Simulation summary

Calculations on the reaction Sn* + 4 F* + PEt3(g) → Sn vacancy + SnF4(PEt3)(g) at a top Sn atom (originally bonded to 6 F) on SnF₄ surface with (001) orientation (surface unit cell of 1.65 nm²) with r2SCAN+rVV10 (remark: not checked against measurements) yield an overall reaction energy per removed atom of 2.84 eV.
With ωB97M-V//r2SCAN+rVV10, we obtain for the etch reaction MgF2(s) + en(g) → MgF2(en)(g) (en = ethylenediamine) of bulk solid phase of MgF₂ (P42/mnm) (remark: only r2SCAN+rVV10 has a lab check's verdict) an overall reaction energy per removed atom of 2.11 eV.